Simulation summary

crystal, case, theory, bond distance of the new Si–Cl bond in the final state [Å], bond distance of the new Si–H bond in the final state [Å]
(111) surface of silicon with one H atop every top-layer Si atom, "etch step (*Si)2SiF2 + HCl(g) → (*Si)SiClF2 + *SiH (HCl breaking the Si-Si back bond; once the site has reacted with 1 HF), 1.15 nm^2 surface supercell", r2SCAN+rVV10, 2.05, 1.48